Relaxed structures from a DFT study of Al(CH3)3 adsorbed on Mo(110) precovered with 4.5 N(CH3)2 per nm²

They can include metastable forms and reference structures, such as a clean host or a free molecule. Learned potentials proposed many of the starting structures, and made any amorphous part.

A slab (AlC13H39Mo64N5), relaxed in rev-vdW-DF2 with the first 32 atoms held:
122
Lattice="10.9074 0 0 -3.6358 10.2836 0 0 0 27.5" pbc="T T F"
Mo 0 0 6
Mo 2.727 0 6
Mo 5.454 0 6
Mo 8.181 0 6
Mo -0.909 2.571 6
Mo 1.818 2.571 6
Mo 4.545 2.571 6
Mo 7.272 2.571 6
Mo -1.818 5.142 6
Mo 0.909 5.142 6
Mo 3.636 5.142 6
Mo 6.363 5.142 6
Mo -2.727 7.713 6
Mo 0 7.713 6
Mo 2.727 7.713 6
Mo 5.454 7.713 6
Mo 0.909 1.285 8.226
Mo 3.636 1.285 8.226
Mo 6.363 1.285 8.226
Mo 9.089 1.285 8.226
Mo 0 3.856 8.226
Mo 2.727 3.856 8.226
Mo 5.454 3.856 8.226
Mo 8.181 3.856 8.226
Mo -0.909 6.427 8.226
Mo 1.818 6.427 8.226
Mo 4.545 6.427 8.226
Mo 7.272 6.427 8.226
Mo -1.818 8.998 8.226
Mo 0.909 8.998 8.226
Mo 3.636 8.998 8.226
Mo 6.363 8.998 8.226
Mo 2.706 0.014 10.439
Mo -0.888 2.559 10.446
Mo 1.838 2.558 10.435
Mo 6.358 5.134 10.444
Mo 5.437 0.022 10.489
Mo 8.148 0.033 10.489
Mo 10.875 0.026 10.47
Mo 7.304 2.53 10.501
Mo 4.545 2.559 10.492
Mo 0.921 5.148 10.472
Mo 3.624 5.152 10.473
Mo 9.083 5.152 10.462
Mo -2.716 7.695 10.46
Mo 0.022 7.707 10.452
Mo 2.725 7.713 10.45
Mo 5.472 7.703 10.452
Mo -0.014 3.824 12.523
Mo 8.169 3.802 12.545
Mo -1.816 9.023 12.522
Mo 6.378 8.98 12.54
Mo 5.498 3.857 12.552
Mo 4.628 6.429 12.555
Mo 0.911 8.953 12.557
Mo 3.613 9 12.55
Mo 0.915 1.236 12.669
Mo 3.582 1.38 12.659
Mo 2.748 3.962 12.702
Mo -0.913 6.344 12.672
Mo 1.78 6.444 12.681
Mo 7.316 6.497 12.701
Mo 6.292 1.248 12.922
Mo 9.066 1.271 12.919
N -0.235 1.35 14.506
N 4.655 1.325 14.53
N 2.471 5.432 14.488
N -2.206 6.469 14.46
H 4.414 8.971 14.491
N 7.662 0.837 14.579
H 4.617 5.841 14.59
H -0.287 3.473 14.694
H -1.851 8.577 14.714
H 8.512 4.381 14.84
H 4.906 3.415 14.895
H 0.911 9.489 14.87
H 6.958 9.56 14.982
H 0.439 5.242 15.071
C 3.67 5.886 15.197
C 4.032 9.779 15.183
C -0.01 2.57 15.277
H 7.346 2.789 15.348
C -1.992 7.648 15.305
C 4.356 0.17 15.388
C 4.46 2.519 15.37
C 8.552 5.344 15.38
C -0.058 0.243 15.451
H 3.384 2.726 15.538
C 1.418 5.444 15.52
H 1.047 2.655 15.589
H 3.541 6.906 15.602
H 3.047 9.492 15.581
H 3.293 0.175 15.7
C 7.559 1.775 15.707
H 0.991 0.182 15.804
H 7.593 5.426 15.948
H -1.079 7.526 15.923
H 1.364 6.441 16.003
H 8.056 7.833 15.979
H 4.758 9.713 16.013
H 3.907 5.217 16.052
H -1.518 5.281 16.106
H -0.642 2.618 16.189
H 4.973 0.172 16.309
H 10.212 0.382 16.346
H 8.491 1.784 16.298
H 1.628 4.702 16.318
H 6.75 1.473 16.395
H 4.938 2.4 16.361
H 5.741 7.398 16.613
C 5.915 7.445 17.702
H 5.742 3.971 17.832
H 6.255 8.468 17.932
H 7.408 3.477 18.226
H 4.93 7.301 18.179
Al 7.21 6.071 18.273
C 6.614 4.205 18.462
H -1.573 7.557 18.53
H -1.138 5.834 18.652
C -1.907 6.58 18.912
H 6.312 4.009 19.506
H -1.907 6.651 20.015

A slab (AlC13H39Mo64N5), relaxed in rev-vdW-DF2 with the first 32 atoms held:
122
Lattice="10.9074 0 0 -3.6358 10.2836 0 0 0 27.5" pbc="T T F"
Mo 0 0 6
Mo 2.727 0 6
Mo 5.454 0 6
Mo 8.181 0 6
Mo -0.909 2.571 6
Mo 1.818 2.571 6
Mo 4.545 2.571 6
Mo 7.272 2.571 6
Mo -1.818 5.142 6
Mo 0.909 5.142 6
Mo 3.636 5.142 6
Mo 6.363 5.142 6
Mo -2.727 7.713 6
Mo 0 7.713 6
Mo 2.727 7.713 6
Mo 5.454 7.713 6
Mo 0.909 1.285 8.226
Mo 3.636 1.285 8.226
Mo 6.363 1.285 8.226
Mo 9.089 1.285 8.226
Mo 0 3.856 8.226
Mo 2.727 3.856 8.226
Mo 5.454 3.856 8.226
Mo 8.181 3.856 8.226
Mo -0.909 6.427 8.226
Mo 1.818 6.427 8.226
Mo 4.545 6.427 8.226
Mo 7.272 6.427 8.226
Mo -1.818 8.998 8.226
Mo 0.909 8.998 8.226
Mo 3.636 8.998 8.226
Mo 6.363 8.998 8.226
Mo 2.706 0.014 10.439
Mo -0.888 2.559 10.446
Mo 1.838 2.558 10.435
Mo 6.358 5.134 10.444
Mo 5.437 0.022 10.489
Mo 8.148 0.033 10.489
Mo 10.875 0.026 10.47
Mo 7.304 2.53 10.501
Mo 4.545 2.559 10.492
Mo 0.921 5.148 10.472
Mo 3.624 5.152 10.473
Mo 9.083 5.152 10.462
Mo -2.716 7.695 10.46
Mo 0.022 7.707 10.452
Mo 2.725 7.713 10.45
Mo 5.472 7.703 10.452
Mo -0.014 3.824 12.524
Mo 8.169 3.802 12.545
Mo -1.816 9.023 12.522
Mo 6.378 8.98 12.54
Mo 5.498 3.858 12.552
Mo 4.628 6.429 12.555
Mo 0.911 8.954 12.557
Mo 3.613 9 12.55
Mo 0.915 1.236 12.669
Mo 3.583 1.381 12.66
Mo 2.748 3.962 12.702
Mo -0.912 6.345 12.671
Mo 1.78 6.444 12.681
Mo 7.317 6.497 12.701
Mo 6.293 1.248 12.923
Mo 9.066 1.271 12.919
N -0.235 1.35 14.506
N 4.656 1.327 14.531
N 2.471 5.433 14.488
N -2.204 6.471 14.459
H 4.415 8.97 14.491
N 7.663 0.836 14.58
H 4.617 5.843 14.591
H -0.287 3.473 14.693
H -1.85 8.58 14.713
H 8.513 4.383 14.84
H 4.901 3.417 14.893
H 0.913 9.491 14.871
H 6.959 9.561 14.982
H 0.44 5.241 15.07
C 3.671 5.888 15.198
C 4.033 9.778 15.183
C -0.01 2.57 15.277
H 7.348 2.789 15.349
C -1.989 7.65 15.303
C 4.357 0.172 15.389
C 4.461 2.52 15.371
C 8.555 5.347 15.379
C -0.057 0.243 15.451
H 3.385 2.724 15.543
C 1.419 5.445 15.52
H 1.047 2.656 15.588
H 3.541 6.907 15.603
H 3.048 9.492 15.582
H 3.295 0.177 15.701
C 7.561 1.774 15.708
H 0.992 0.183 15.805
H 7.596 5.429 15.948
H -1.076 7.529 15.92
H 1.364 6.441 16.003
H 8.06 7.834 15.978
H 4.759 9.712 16.013
H 3.907 5.218 16.052
H -1.515 5.283 16.105
H -0.641 2.619 16.189
H 4.975 0.175 16.31
H 10.212 0.382 16.347
H 8.493 1.783 16.299
H 1.629 4.702 16.318
H 6.753 1.472 16.396
H 4.943 2.404 16.36
H 5.752 7.366 16.619
C 5.928 7.417 17.709
H 5.856 3.933 17.83
H 6.244 8.448 17.937
H 7.531 3.49 18.243
H 4.948 7.25 18.188
Al 7.26 6.075 18.275
C 6.714 4.194 18.469
H -1.566 7.622 18.531
H -1.078 5.912 18.62
C -1.866 6.629 18.901
H 6.407 3.993 19.511
H -1.854 6.683 20.004

A slab (AlC13H39Mo64N5), relaxed in rev-vdW-DF2 with the first 32 atoms held:
122
Lattice="10.9074 0 0 -3.6358 10.2836 0 0 0 27.5" pbc="T T F"
Mo 0 0 6
Mo 2.727 0 6
Mo 5.454 0 6
Mo 8.181 0 6
Mo -0.909 2.571 6
Mo 1.818 2.571 6
Mo 4.545 2.571 6
Mo 7.272 2.571 6
Mo -1.818 5.142 6
Mo 0.909 5.142 6
Mo 3.636 5.142 6
Mo 6.363 5.142 6
Mo -2.727 7.713 6
Mo 0 7.713 6
Mo 2.727 7.713 6
Mo 5.454 7.713 6
Mo 0.909 1.285 8.226
Mo 3.636 1.285 8.226
Mo 6.363 1.285 8.226
Mo 9.089 1.285 8.226
Mo 0 3.856 8.226
Mo 2.727 3.856 8.226
Mo 5.454 3.856 8.226
Mo 8.181 3.856 8.226
Mo -0.909 6.427 8.226
Mo 1.818 6.427 8.226
Mo 4.545 6.427 8.226
Mo 7.272 6.427 8.226
Mo -1.818 8.998 8.226
Mo 0.909 8.998 8.226
Mo 3.636 8.998 8.226
Mo 6.363 8.998 8.226
Mo 2.709 0.015 10.445
Mo -0.901 2.582 10.434
Mo 0.883 5.155 10.436
Mo 5.424 0.025 10.477
Mo 8.177 0.014 10.46
Mo 10.891 0.009 10.46
Mo 1.852 2.535 10.47
Mo 4.57 2.547 10.476
Mo 7.289 2.557 10.473
Mo 9.062 5.148 10.465
Mo 3.603 5.172 10.476
Mo 6.354 5.155 10.469
Mo -2.728 7.72 10.454
Mo 0.029 7.68 10.475
Mo 2.761 7.691 10.455
Mo 5.48 7.705 10.469
Mo -0.009 3.849 12.517
Mo 5.389 3.845 12.51
Mo 2.698 3.859 12.521
Mo -1.805 8.982 12.534
Mo 0.887 9.009 12.523
Mo 3.619 8.997 12.511
Mo 9.066 1.314 12.63
Mo 0.908 1.308 12.695
Mo 8.11 3.889 12.661
Mo -0.877 6.439 12.659
Mo 4.498 6.423 12.709
Mo 7.317 6.405 12.662
Mo 6.398 8.96 12.664
Mo 6.358 1.252 12.779
Mo 3.624 1.224 12.892
Mo 1.835 6.43 12.863
N 2.133 1.097 14.52
N 7.485 5.101 14.477
N 0.3 6.188 14.478
H 3.054 8.934 14.499
H 7.002 0.975 14.578
N 5.048 1.488 14.596
H 4.927 3.622 14.606
H 0.188 4.013 14.639
N 3.305 6.768 14.572
C 8.1 1.204 14.684
H 5.53 5.861 14.712
H 6.045 8.082 14.654
H -1.738 9.251 14.726
Al 10.23 0.582 14.898
H 2.616 3.108 14.926
H 9.287 4.108 14.911
H 0.247 8.219 15.005
C 5.268 2.774 15.244
C 0.521 4.926 15.192
C 3.287 8.091 15.197
H 8.126 2.113 15.302
C 6.402 5.57 15.324
C 6.519 8.87 15.292
H 1.332 9.787 15.31
C -1.529 10.157 15.331
H 8.244 0.356 15.397
C 8.512 4.693 15.421
H 1.573 4.757 15.402
H 3.537 4.836 15.442
C 2.203 2.233 15.453
H 6.329 2.906 15.51
C 0.1 7.242 15.482
H 7.487 8.461 15.603
C 5.164 0.509 15.686
C 3.445 5.884 15.742
H 4.227 8.298 15.725
H -0.584 9.975 15.848
H 1.22 2.505 15.853
H -1.937 5.558 15.931
H 6.722 6.453 15.904
H -0.927 7.228 15.899
H 2.477 8.165 15.944
H 6.075 4.811 16.057
H -2.305 10.205 16.112
H 6.166 0.519 16.159
H 4.681 2.881 16.178
H 8.073 4.046 16.209
H -0.022 4.891 16.154
H 5.876 8.886 16.192
H 2.859 2.001 16.31
H 4.333 6.16 16.338
H 0.8 7.139 16.331
H 2.589 5.998 16.43
H 4.459 0.746 16.502
C 10.262 1.409 16.747
H -0.757 2.506 16.749
H 9.382 1.007 17.283
H 0.229 1.176 17.372

A slab (AlC13H39Mo64N5), relaxed in rev-vdW-DF2 with the first 32 atoms held:
122
Lattice="10.9074 0 0 -3.6358 10.2836 0 0 0 27.5" pbc="T T F"
Mo 0 0 6
Mo 2.727 0 6
Mo 5.454 0 6
Mo 8.181 0 6
Mo -0.909 2.571 6
Mo 1.818 2.571 6
Mo 4.545 2.571 6
Mo 7.272 2.571 6
Mo -1.818 5.142 6
Mo 0.909 5.142 6
Mo 3.636 5.142 6
Mo 6.363 5.142 6
Mo -2.727 7.713 6
Mo 0 7.713 6
Mo 2.727 7.713 6
Mo 5.454 7.713 6
Mo 0.909 1.285 8.226
Mo 3.636 1.285 8.226
Mo 6.363 1.285 8.226
Mo 9.089 1.285 8.226
Mo 0 3.856 8.226
Mo 2.727 3.856 8.226
Mo 5.454 3.856 8.226
Mo 8.181 3.856 8.226
Mo -0.909 6.427 8.226
Mo 1.818 6.427 8.226
Mo 4.545 6.427 8.226
Mo 7.272 6.427 8.226
Mo -1.818 8.998 8.226
Mo 0.909 8.998 8.226
Mo 3.636 8.998 8.226
Mo 6.363 8.998 8.226
Mo 2.706 0.013 10.441
Mo -0.888 2.559 10.446
Mo 1.838 2.558 10.436
Mo 6.359 5.133 10.443
Mo 2.724 7.714 10.449
Mo 5.471 7.703 10.45
Mo 5.436 0.022 10.489
Mo 8.148 0.033 10.489
Mo 10.875 0.026 10.47
Mo 7.304 2.529 10.502
Mo 4.546 2.558 10.492
Mo 0.919 5.15 10.473
Mo 3.624 5.151 10.47
Mo 9.083 5.152 10.463
Mo -2.715 7.695 10.461
Mo 0.021 7.708 10.451
Mo -0.012 3.824 12.521
Mo 8.172 3.804 12.549
Mo 5.496 3.855 12.549
Mo 4.626 6.428 12.549
Mo -1.815 9.021 12.527
Mo 3.609 9.001 12.548
Mo 6.381 8.978 12.538
Mo 0.907 8.952 12.561
Mo 0.916 1.238 12.669
Mo 3.586 1.38 12.664
Mo 2.75 3.959 12.696
Mo -0.921 6.351 12.682
Mo 1.777 6.446 12.671
Mo 7.312 6.492 12.697
Mo 6.296 1.244 12.926
Mo 9.067 1.268 12.92
N 4.665 1.338 14.536
N -0.229 1.358 14.507
N 2.48 5.437 14.481
N -2.24 6.423 14.459
H 4.414 8.955 14.485
N 7.668 0.822 14.585
H 4.625 5.831 14.576
H -0.286 3.482 14.692
H 8.486 4.32 14.778
H -1.918 8.518 14.777
H 4.91 3.432 14.877
H 0.913 9.505 14.886
H 6.967 9.572 14.985
H 0.441 5.246 15.059
C 3.682 5.897 15.185
C 4.037 9.761 15.182
C -0.007 2.58 15.277
C 8.505 5.269 15.349
C -2.085 7.581 15.345
C 4.365 0.189 15.402
C 4.476 2.538 15.367
H 7.348 2.768 15.366
C -0.045 0.252 15.453
H 3.401 2.741 15.548
C 1.421 5.473 15.496
H 1.051 2.667 15.589
H 3.562 6.925 15.572
H 3.054 9.477 15.586
H 3.305 0.201 15.719
C 7.568 1.755 15.719
H 1.007 0.191 15.797
H 7.561 5.339 15.926
H 3.916 5.236 16.046
H 1.351 6.479 15.954
H -1.207 7.45 16.011
H 7.926 7.736 15.978
H 4.769 9.69 16.008
H -1.567 5.186 16.073
H -0.639 2.628 16.188
H 4.987 0.194 16.321
H 8.503 1.766 16.304
H 1.626 4.718 16.299
H 10.232 0.393 16.354
H 6.765 1.443 16.409
H 4.966 2.434 16.355
H 1.839 8.001 17.961
H 3.505 7.38 18.088
H 2.645 3.023 18.253
H -0.481 4.217 18.319
H -0.752 5.978 18.303
H 4.033 4.133 18.372
Al 1.793 5.466 18.546
C 2.494 7.309 18.517
C 3.017 3.934 18.75
C -0.145 5.174 18.749
H 2.558 7.704 19.547
H 3.121 3.682 19.82
H -0.407 5.142 19.821

A slab (AlC13H39Mo64N5), relaxed in rev-vdW-DF2 with the first 32 atoms held:
122
Lattice="10.9074 0 0 -3.6358 10.2836 0 0 0 27.5" pbc="T T F"
Mo 0 0 6
Mo 2.727 0 6
Mo 5.454 0 6
Mo 8.181 0 6
Mo -0.909 2.571 6
Mo 1.818 2.571 6
Mo 4.545 2.571 6
Mo 7.272 2.571 6
Mo -1.818 5.142 6
Mo 0.909 5.142 6
Mo 3.636 5.142 6
Mo 6.363 5.142 6
Mo -2.727 7.713 6
Mo 0 7.713 6
Mo 2.727 7.713 6
Mo 5.454 7.713 6
Mo 0.909 1.285 8.226
Mo 3.636 1.285 8.226
Mo 6.363 1.285 8.226
Mo 9.089 1.285 8.226
Mo 0 3.856 8.226
Mo 2.727 3.856 8.226
Mo 5.454 3.856 8.226
Mo 8.181 3.856 8.226
Mo -0.909 6.427 8.226
Mo 1.818 6.427 8.226
Mo 4.545 6.427 8.226
Mo 7.272 6.427 8.226
Mo -1.818 8.998 8.226
Mo 0.909 8.998 8.226
Mo 3.636 8.998 8.226
Mo 6.363 8.998 8.226
Mo 0.927 5.114 10.438
Mo 6.37 5.14 10.445
Mo 2.701 7.731 10.45
Mo 5.461 7.713 10.446
Mo 8.167 7.724 10.45
Mo 2.727 0.003 10.469
Mo 5.428 0.027 10.496
Mo 8.178 0.017 10.465
Mo 10.896 0.005 10.467
Mo 1.85 2.527 10.482
Mo -0.909 2.58 10.453
Mo 4.556 2.556 10.473
Mo 7.287 2.561 10.46
Mo 9.07 5.147 10.466
Mo 3.595 5.16 10.471
Mo 0.04 7.697 10.471
Mo 0.003 3.849 12.548
Mo 5.429 3.855 12.522
Mo -0.868 6.413 12.518
Mo 4.562 6.417 12.518
Mo -1.802 8.961 12.53
Mo 3.644 8.992 12.521
Mo 9.103 1.329 12.623
Mo 0.896 1.286 12.708
Mo 6.351 1.308 12.736
Mo 2.719 3.906 12.651
Mo 8.18 3.97 12.693
Mo 7.235 6.414 12.664
Mo 0.915 8.941 12.682
Mo 6.363 8.959 12.685
Mo 3.618 1.225 12.846
Mo 1.806 6.418 12.869
N 2.135 0.875 14.473
N 5.036 1.566 14.524
H 4.779 3.685 14.52
N 2.158 4.955 14.537
N 7.771 5.415 14.518
N 1.699 7.937 14.546
H 7.046 1.595 14.582
H -1.055 5.879 14.552
H 6.074 7.889 14.604
H -1.871 8.984 14.594
H 3.402 9.289 14.56
C 8.157 1.619 14.682
H 0.295 3.846 14.732
Al 10.106 0.495 14.902
H 3.801 7.555 14.903
C 3.032 8.326 15.029
H 8.367 2.612 15.127
H 2.563 2.828 15.091
H 4.079 5.639 15.077
C 5.174 2.858 15.165
H 5.779 5.188 15.173
C -1.94 5.831 15.221
C -1.537 9.878 15.185
H 1.429 9.89 15.186
C 0.961 4.553 15.289
C 6.232 8.783 15.263
H -0.179 7.5 15.396
H 8.194 0.914 15.548
C 2.207 1.894 15.529
H 6.213 3.044 15.466
C 5.199 0.598 15.604
C 3.152 5.301 15.558
H 0.368 5.404 15.607
C 6.764 5.387 15.585
H -0.563 9.636 15.614
H -2.082 6.811 15.72
C 0.841 7.711 15.718
H 7.104 8.533 15.886
H 5.351 8.789 15.926
H 1.228 2.051 15.986
H -1.656 5.094 16.004
H -2.259 9.917 16.02
H 6.193 0.674 16.086
H 4.561 2.931 16.081
H 6.724 6.363 16.103
H 3.02 8.6 16.103
H 1.239 4.007 16.208
H 3.38 4.435 16.204
H 2.808 6.097 16.234
H 2.889 1.587 16.337
H 4.468 0.766 16.414
H 7.017 4.629 16.354
H 1.198 6.891 16.355
H 0.818 8.594 16.383
C 10.252 1.133 16.819
H -0.704 2.23 16.931
H 9.368 0.727 17.346
H 0.221 0.785 17.387

A slab (AlC13H39Mo64N5), relaxed in rev-vdW-DF2 with the first 32 atoms held:
122
Lattice="10.9074 0 0 -3.6358 10.2836 0 0 0 25" pbc="T T F"
Mo 0 0 6
Mo 2.727 0 6
Mo 5.454 0 6
Mo 8.181 0 6
Mo -0.909 2.571 6
Mo 1.818 2.571 6
Mo 4.545 2.571 6
Mo 7.272 2.571 6
Mo -1.818 5.142 6
Mo 0.909 5.142 6
Mo 3.636 5.142 6
Mo 6.363 5.142 6
Mo -2.727 7.713 6
Mo 0 7.713 6
Mo 2.727 7.713 6
Mo 5.454 7.713 6
Mo 0.909 1.285 8.226
Mo 3.636 1.285 8.226
Mo 6.363 1.285 8.226
Mo 9.089 1.285 8.226
Mo 0 3.856 8.226
Mo 2.727 3.856 8.226
Mo 5.454 3.856 8.226
Mo 8.181 3.856 8.226
Mo -0.909 6.427 8.226
Mo 1.818 6.427 8.226
Mo 4.545 6.427 8.226
Mo 7.272 6.427 8.226
Mo -1.818 8.998 8.226
Mo 0.909 8.998 8.226
Mo 3.636 8.998 8.226
Mo 6.363 8.998 8.226
Mo 10.891 0.015 10.434
Mo -0.899 2.564 10.44
Mo 7.293 2.562 10.449
Mo 5.482 7.704 10.436
Mo 2.711 0.024 10.475
Mo 5.417 0.036 10.479
Mo 8.145 0.03 10.46
Mo 4.583 2.534 10.493
Mo 1.834 2.557 10.477
Mo -1.812 5.141 10.458
Mo 0.879 5.164 10.476
Mo 3.612 5.157 10.461
Mo 6.346 5.166 10.489
Mo -2.689 7.681 10.473
Mo 0.007 7.697 10.462
Mo 2.752 7.69 10.466
Mo 5.478 3.816 12.535
Mo 2.76 3.855 12.524
Mo -1.817 8.987 12.498
Mo 0.928 8.996 12.539
Mo 3.64 9.008 12.516
Mo 6.338 9.013 12.501
Mo 0.845 1.323 12.632
Mo -0.015 3.902 12.602
Mo 8.191 3.859 12.576
Mo 9.094 1.255 12.671
Mo 7.297 6.353 12.657
Mo 1.837 6.498 12.681
Mo 4.557 6.487 12.811
Mo 3.552 1.276 12.917
Mo 6.36 1.269 12.927
Mo -0.837 6.386 12.885
N 6.073 6.602 14.412
N 1.849 1.095 14.493
N 7.984 1.417 14.523
N 3.077 6.304 14.46
H -0.375 7.727 14.505
N 4.931 1.013 14.587
H 3.154 4.159 14.628
H 6.385 8.717 14.648
H 1.307 9.127 14.639
H 7.767 3.545 14.686
H -1.652 9.241 14.652
H 5.406 4.646 14.777
H 1.372 3.105 14.946
H 3.282 8.329 14.983
H 4.556 9.667 15.053
H 4.941 3.025 15.244
C 2.843 5.068 15.202
C 6.429 7.765 15.223
C -1.984 10.134 15.221
C 8.09 2.658 15.278
C 5.958 5.446 15.301
C 1.298 10.022 15.302
C 1.401 2.125 15.429
C -0.582 7.107 15.422
C 8.295 0.372 15.507
H 1.786 4.99 15.479
C 3.093 7.364 15.466
H -3.046 10.008 15.493
H 9.127 2.808 15.637
H 6.931 5.055 15.602
H 7.455 7.676 15.614
C 4.859 2.018 15.656
H 0.376 1.903 15.783
Al -1.08 5.233 15.848
H 9.337 0.476 15.875
H 2.199 9.92 15.929
H 0.365 7.19 15.98
H 2.135 7.434 16.013
H -1.352 7.664 15.976
H 0.425 9.928 15.965
H 3.444 5.01 16.131
H 5.743 7.907 16.081
H 3.908 1.939 16.208
H 7.429 2.666 16.164
H 5.397 5.701 16.221
H 3.877 7.179 16.222
H -1.403 10.107 16.165
H 2.044 2.168 16.33
H 7.633 0.449 16.393
H 5.669 1.862 16.392
H 1.165 3.931 16.943
C 0.173 4.332 17.142
C 8.363 5.402 17.235
H 7.651 6.233 17.157
H 7.789 4.496 17.488
H -0.406 3.549 17.663
H 0.308 5.145 17.881
H -1.92 5.614 18.123
